Within r²SCAN, rhombohedral Li16Cu5Ge5Te3 (R3m) is found to have a net magnetic moment μ of 0.00 μ_B/atom. orthorhombic CoVO4 (Cmcm) was studied in r2SCAN+rVV10, where its volume per atom equals 10.4 Å³ per atom. orthorhombic Y3AlC3 (Pnma) was studied in r²SCAN, where its ΔEf equals -0.42 eV/atom. Within r2SCAN+rVV10, tetragonal CdZnBr4(100) surface (I4_1cd) is found to have a surface energy γ of 0.24 J/m². Au3NbTe4 (P2/m) was studied in r2SCAN+rVV10, where its ΔEf equals -0.06 eV/atom. Th2NpO6 (P-3m1) was studied in r2SCAN+U (remark: the magnetic order is undecided), where its net magnetic moment μ equals 0.33 μ_B/atom. Within the Boltzmann equation for a metal (on r2SCAN's electron-phonon coupling, with PBEsol's spin-orbit correction), tetragonal TaMoN (P4/nmm) (spin-orbit: if heavy) is found to have a resistivity due to phonon scattering at 300 K, calculated with the r2SCAN functional and any correction for spin-orbit interaction of 12.76 μΩ·cm, a phonon-limited electrical resistivity at 300 K in the lowest-resistivity direction of 9.06 μΩ·cm, a resistivity anisotropy ρ_max/ρ_min of 7.75, an electron λ_mfp (300 K, r2SCAN, any SOC correction applied) of 15.7 nm, a Drude momentum relaxation time of electrons at 300 K in r2SCAN, with any spin-orbit coupling correction included of 13.2 fs and an electrical resistivity of a square nanowire 8 nm wide at 300 K (r2SCAN, with any SOC correction) of 24.7 μΩ·cm. Mn3FeGe4 (R3) was studied in r²SCAN, where its bulk modulus B0 equals 91 GPa. tetragonal BaGe2Te5 (I-42d) (temperature: 300) was studied in Boltzmann equation in r2SCAN+rVV10, where its average lattice thermal conductivity at 300 K (r2SCAN+rVV10) equals 0.20 W/mK, its smallest eigenvalue of the κL tensor at 300 K (r2SCAN-BTE) equals 0.18 W/mK, its highest-to-lowest directional ratio of lattice thermal conductivity κl at 300 K obtained by solving the BTE with r2SCAN force constants equals 1.23, its average phonon broadening relative to mode frequency at 300 K from the BTE with the r2SCAN functional equals 5.94 % and its Wigner coherence term as a fraction of the total lattice thermal conductivity at 300 K (r2SCAN, Boltzmann transport) equals 65.81 %. orthorhombic germanium disulfide (Ibam) was studied in HSE06+D3, where its calculated band gap Eg equals 2.93 eV. In the lab, GeS2 (phase not stated) shows a band gap of 3.4 eV. Within isotropic Eliashberg theory in r2SCAN, hexagonal MoZn2 (P6_3/mmc) is found to have an isotropic Migdal–Eliashberg critical temperature of 1.9 K. Within PBEsol, orthorhombic LiSc2CoC4 (Immm) is found to have a volume per atom of 10.3 Å³ per atom. Zr4CoNi (I422) was studied in r²SCAN, where its volume per atom equals 18.2 Å³ per atom. monoclinic MgNiPdO4 (P2/m) was studied in r2SCAN+U, where its ΔEf equals -1.49 eV/atom. rhombohedral Cu4TiSe4 (R3m) (temperature: 300) was studied in Boltzmann equation in r2SCAN, where its lattice thermal conductivity (κxx + κyy + κzz)/3 at 300 K (r2SCAN, BTE) equals 1.98 W/mK, its smallest eigenvalue of the κL tensor at 300 K (r2SCAN-BTE) equals 1.60 W/mK, its highest-to-lowest directional ratio of lattice thermal conductivity κl at 300 K obtained by solving the BTE with r2SCAN force constants equals 1.35, its average phonon broadening relative to mode frequency at 300 K from the BTE with the r2SCAN functional equals 4.44 % and its Wigner coherence term as a fraction of the total lattice thermal conductivity at 300 K (r2SCAN, Boltzmann transport) equals 5.92 %. Within r2SCAN+rVV10, rhombohedral ScAlBr6 (R3) is found to have a theoretical density of 4.02 g cm⁻³, a formation energy with respect to competing phases of 10 meV/atom and a crystal binding energy relative to isolated atoms of 3.70 eV/atom.